Calculated properties

Within rev-vdW-DF2, the band of the O-H stretch of hydrogen-bonded OH bonded to Si (2 modes per cell) at the reacting site before the step Hf-O-H* + GaMe3 → Hf-O-GaMe2* + CH4 (earlier: HfCl4 binds at O-H and loses Cl as HCl, then H2O replaces the grafted group's Cl with OH, releasing HCl (three times)) on (101) surface of α-cristobalite SiO2 with 4.9 Q³ silanols/nm² (supercell cross-section 1.6 nm²) (remark: not checked against measurements) is found to have an IIR per cell (E ⊥ surface) of 440 km/mol.